cubic diamond (C), (S_C–S_C) defect complex, charge -2, atom: S with 7 C at 1.67 to 2.11 Å and 1 S at 2.34 Å, part of the defect | PBEsol ΔSCF on r2SCAN geometries (remark: such values missed their lab check, which had only other elements; one k-point can split like atoms by about 0.3 eV) | S 2p XPS chemical shift vs. S on the C site (q = +2): -7.66 eV
monoclinic HfO2 [P2_1/c, #14], S_O, charge +4, on the O site with 3 Hf at 2.04 to 2.14 Å, atom: S with 2 O at 1.63 to 1.68 Å and 4 Hf at 2.51 to 3.25 Å, part of the defect | PBEsol ΔSCF on r2SCAN geometries (remark: such values missed their lab check, which had only other elements; metastable, as the same atoms form a lower defect) | S 2p XPS chemical shift vs. S on the O site (q = 0): 5.66 eV
zinc-blende ZnS, (V_Zn–Al_Zn) defect complex, charge -1, atom: S with 3 Zn at 2.26 Å, 2.2 Å from the defect | PBEsol ΔSCF on r2SCAN geometries (remark: such values missed their lab check, which had only other elements) | change in sulfur 2p binding energy from its perfect-crystal value: -1.22 eV
β-Ga2O3, (S_O–C_O) defect complex, charge 0, on the O site with 3 Ga at 1.84 to 1.94 Å, atom: S with 1 C at 1.78 Å and 3 Ga at 2.23 to 2.29 Å, part of the defect | r2SCAN ΔSCF (remark: such values missed their lab check, which had only other elements) | S 2p XPS chemical shift vs. S on the O site (q = 0): 1.87 eV | S 2p BE shift due to initial-state effects, relative to the S-on-O defect at q = 0: 1.87 eV | final-state contribution to the S 2p core-level shift relative to S on the O site in charge state 0: 0.00 eV
4H-SiC [P6_3mc, #186], (S_C–N_C) defect complex, 4H polytype, charge +1, on the C site with 4 Si at 1.88 to 1.90 Å and the C site with 4 Si at 1.89 Å, atom: S with 4 Si at 2.16 to 2.48 Å, part of the defect | HSE06 ΔSCF on r2SCAN geometries (remark: such values missed their lab check, which had only other elements) | S 2p XPS chemical shift vs. S on the C site (q = +2): -1.02 eV
2H-MoS2 [P6_3/mmc, #194], (H_i–Ta_Mo) defect complex, 2H polytype, at the measured lattice, charge 0, atom: S with 2 Mo at 2.42 Å and 1 Ta at 2.43 Å, 2.4 Å from the defect | PBEsol ΔSCF on r2SCAN geometries (remark: such values missed their lab check, which had only other elements) | change in sulfur 2p binding energy from its perfect-crystal value: -0.20 eV